| formula | symmetry | case | method | remark | result |
|---|---|---|---|---|---|
| MgLaAg2 | P63/mmc | - | WC | - | mean density of states in a window of roughly ±0.4 eV centred on E_F 0.720 states/eV per atom |
| Cr5Ir | P4/mmm | (110) surface, 8.0 Å film | SOGGA | doubtful | magnetic moment 0.27 μ_B/atom |
| AlAuNiZr | P-3m1, No. 164 | (10-10) facet, 11.0 Å film | DFT-PBEsol | - | mean density of states in a window of roughly ±0.2 eV centred on E_F 0.645 states/eV per atom |
| Hf2Se10Sn2Ta | C2/m, No. 12 | - | HSE06+D3(BJ) | - | mean density of states in a window of roughly ±0.4 eV centred on E_F 0.125 states/eV per atom |
| AlAsB2P2 | C2, No. 5 | (100) facet, 5.1 Å film | DFT-HSE06 | - | surface energy 1.32 J m⁻² |
| TiSnS4 | P21/c | - | N12 | doubtful: it includes the strain energy of another functional's geometry | formation enthalpy -0.50 eV atom⁻¹ |
| IrLa2 | P-3m1, No. 164 | (10-10) facet, 7.3 Å film | DFT-HSE06 | - | WF 2.58 eV |
| copper silver sulfide | Pnma, No. 62 | (100) facet, 4.0 Å film | DFT-HSE06 | - | IP 3.76 eV |